* reaction IrH(CO)4(g) + 9/4 O2(g) → Ir(s) + 4 CO2(g) + 1/2 H2O(g): CCSD(T) with measured sublimation enthalpies change in enthalpy on reaction, ΔH, at 298 K -11.26 eV
* CHCHCCHC adsorbed on C49 TiSi2(021) with Si termination (a < c < b setting): RPBE//rev-vdW-DF2 (remark: the same calculation in rev-vdW-DF2 missed its lab check) formation energy w.r.t. CH4(g) + H2(g) 7.05 eV